Computed values

| formula | case | method | remark | quadrupolar coupling C_Q(²H) [MHz] | EFG tensor asymmetry |
|---|---|---|---|---|---|
| a-InGaZnO4 at a low density of 5.53 g/cm³ | H atom (of a hydroxyl; nearest O at 0.967 and 2.27 Å; its O has Zn at 1.96 Å (which has 5 O), In at 2.12 Å (4 O)) at interstitial H (charge -1; as a hydroxyl; nearest metals Zn at 2.4 Å, Ga at 2.5 Å, In at 2.5 Å, In at 2.8 Å and Ga at 3.2 Å) | HSE06 on r²SCAN geometries | such values missed their lab check, which had only other elements; a learned potential made the glass; metals trap two of the electrons, and in HSE06 such forms are almost never as stable as charge +1; includes a lasting rearrangement of the glass | 0.297 | 0.04 |